Simulation summary

Calculations on the Zr<sub>In</sub> defect in ordered In<sub>0.25</sub>Al<sub>0.75</sub>As (P-43m) (ordered alloy) with r2SCAN with HSE06 band edges (remark: a further charge may be stable; this method missed its lab check) yield a highest thermodynamically stable charge state of 1 e and a minimum stable charge state of 0.00 e. With r2SCAN+rVV10, we obtain for the Nb<sub>Bi</sub> defect in BiSbTe<sub>3</sub> (P2/m) (ordered alloy) (remark: the spin is unsure) an unpaired electron count at charge +2 of 0.0, an unpaired electron count at charge +1 of 1, an unpaired electron count at charge 0 of 2, an unpaired electron count at charge -1 of 3, a local magnetic moment on the Nb atom in charge state +1, within its PAW sphere of 0.83 Bohr magnetons and a local magnetic moment on the Nb atom in charge state 0, within its PAW sphere of 1.36 Bohr magnetons. Calculations on a surface N atom (bonded to 3 Al, and to C of the adsorbate; level with the adsorbate-free surface's top heavy atom) beside intact adsorbed hexafluorobutadiene on bare AlN(10-10) (coverage 1.08 per nm²) with r2SCAN+rVV10 (remark: at best metastable, as a reacted form is lower) yield a shortest N–Al bond of 1.91 Å, a largest bonded N–Al distance of 1.97 Å and a r(N_surf–C_ads) of 1.42 Å. Calculations on a single Sb adatom at a close-packed step on the Al(100) surface with r2SCAN+rVV10 yield a minimum Al distance at the step's foot of 2.80 Å and an absolute value of the Hirshfeld magnetic moment at the step's foot of 0.00 Bohr magnetons. Calculations on La-substituted polar orthorhombic HfO<sub>2</sub> with La on 12.5% of cation sites and 3.12% of the O sites vacant to compensate it (0% biaxial strain relative to the polar phase's (001) plane, lowest-energy orientation for this phase, one Hf<sub>28</sub>La<sub>4</sub>O<sub>62</sub> SQS cell) with r2SCAN+rVV10 yield a mean net Bader charge of La of 2.15 e, a mean net Bader charge of Hf of 2.72 e and a mean net Bader charge of O of -1.37 e. Calculations on antimony-doped, titanium-deficient rutile TiO<sub>2</sub> (4 Sb_Ti and 1 Ti vacancy per 16-formula-unit supercell) (minimum-energy arrangement found, unstressed, SG C2/m, parent rutile axes a ≤ b, single domain, T = 0 K, fixed strain) with r2SCAN+rVV10 with PBEsol's Born charges and ε∞ (remark: this method missed its lab check; the rutile cell can't hold a distortion that may lower it; functionals disagree over twofold along one direction; undoped rutile TiO2 comes out much too soft) yield a mean static dielectric constant ε<sub>0</sub> of 81.6, a static relative permittivity along the a axis of 89.1, a static relative permittivity along the b axis of 95.3 and a static permittivity parallel to the c axis of 60.4. Calculations on the protonolysis reaction ReCl<sub>5</sub>(g) + H<sub>2</sub>O<sub>2</sub>(g) → Re(OOH)Cl<sub>4</sub>(g) + HCl(g) with PW6B95-D3(BJ)//ωB97X-D3(BJ) (remark: the same calculation in ωB97M-V missed its lab check on activation energies; strong spin-orbit coupling is left out) yield a ΔH‡ (298 K, triplet path, vs. separated reactants) of 15.4 kJ/mol. With DFT (PBEsol), we obtain for interstitial silicon diffusion in θ-aluminum(III) oxide (C2/m) (path: the lowest for long-range travel along one line, charge 0) (remark: not checked against measurements) a lowest eigenvalue of the saddle-point elastic dipole tensor relative to the orientation-averaged ground state (positive for lattice expansion) of -6.0 eV, an intermediate principal component of the activation elastic dipole, saddle point minus orientation-averaged ground state (positive if it expands the crystal) of -2.9 eV and a largest principal value of the saddle-point elastic dipole tensor relative to the orientationally averaged ground-state dipole tensor (positive for lattice expansion) of 3.1 eV. With r2SCAN with a full core hole, we obtain for an O atom (neighbours Ga at 1.88 Å (which has 5 O), Ga at 1.89 Å (5 O), In at 2.21 Å (6 O)) in amorphous In-Ga-Zn oxide (In:Ga:Zn = 2:3:1) (defect-free, quenched sample 6, 1 eV broadening, energy scale calibrated to ZnO's measured peak) (remark: such values missed their lab check; a learned potential made the glass) a photon energy at which the O K-edge absorption cross section first reaches 0.25 Mb of 532.22 eV, an O K-edge XAS centroid (528–548 eV) of 538.67 eV, an O K-edge XAS peak position (1st of 2 peaks) of 534.0 eV and an energy of the 2nd of 2 maxima in the oxygen K-edge X-ray absorption spectrum of 540.5 eV. Calculations on gaseous MoCpCl(CO) (name: carbonylchloro(cyclopentadienyl)molybdenum) with CCSD(T)//ωB97X-D3(BJ) (remark: not checked against measurements; a ground state's spin is unsure) yield an ionization energy (adiabatic) of 6.89 eV. With HSE06 on r2SCAN geometries, we obtain for the recoil ejection of Hf from the surface of initially bare monoclinic HfO2(-111), then modified (O replaced by S: 6.9 per nm²) (kick along the outward normal to the Hf atom, which has 5 Hf-S bonds to the surface and lies 1.21 Å below the highest atom, 1.31 nm² cell at 0 K) (remark: not checked against measurements) an energy required to fully detach neutral Hf without re-optimisation of any atomic positions of 16.41 eV. With r2SCAN-D4/SMD//B3LYP-D4, we obtain for the aqueous cleavage of the Si-C bond of SiH-CH2 at a corner of the cage Si4(CH2)6, whose other corners bear H (a cluster model of SiC) by OH⁻ (3 further explicit waters, etchant at 1 mol/L, direct path with no adduct) (remark: this method missed its lab check) a relative Gibbs energy of the pre-reactive complex (25 °C, separated reactants as zero) of 32.5 kJ/mol, a Gibbs energy of the first transition state relative to the separated reactants (Si-O forms and Si-C breaks, 25 °C) of 134.4 kJ/mol, a G<sub>rel</sub> of the intermediate after bond scission and attachment of a new group to the center (25 °C, reference: separated reactants) of 110.8 kJ/mol, a G<sub>rel</sub> of the 2nd TS (H transfer, 25 °C, reference: reactants at infinite separation) of 110.4 kJ/mol and a ΔG(separated reactants → product complex) at 25 °C of -68.3 kJ/mol.